DFT results

We ran DD-PBE0 on HSE06 geometries on a defect pair of a vanadium-for-Si substitution and a C interstitial in 4H-carborundum (4H polytype, charge +1, spin 1, on the quasi-cubic site of Si, about C3v symmetry, nucleus: C with 1 C at 1.32 Å and 3 Si at 1.92 Å, 3.07 Å from the atom with the most spin) (remark: the ground state is unsure) and found that its isotropic ¹³C hyperfine coupling constant is -4.23 MHz, its dipolar part of the ¹³C hyperfine interaction, (A∥ − A_iso)/2 is -1.96 MHz and its Voronoi spin population of the atom is 0.097 electrons.